With r2SCAN-D4//PBE0-D3(BJ), we obtain for the gas-phase reaction ZrFCl3 → ZrFCl2 + Cl (remark: not checked against measurements) an enthalpy of bond dissociation at 298 K of 485.8 kJ/mol.